DFT results

crystal, space group, functional, remark, enthalpy of formation [eV per atom], lab value
TaAl3, Pm-3m, SevenNet-0 (machine-learned potential), -, -0.4, TaAl3 (I4/mmm): formation enthalpy -26.1 kcal/mol (298 K)
RuPdGeSi, Pmn2_1, PBEsol, -, -0.5, -
K2Ta4Cr2O13, C2/m, PBE+U, -, -2.9, -
Hf2SnSe6, P-3m1, MS2, doubtful: it includes the strain energy of another functional's geometry, -1.0, -
Ti3PtSi4, Pm, RPBE, -, -0.6, -
Rb2Na2PCl, R-3m, PBEsol, doubtful: it includes the strain energy of another functional's geometry, -0.6, -
TaNbMo2, C2/m, r2SCAN, doubtful: it includes the strain energy of another functional's geometry, -0.1, -
Lu4O3S3, Cm, PBE, -, -2.7, -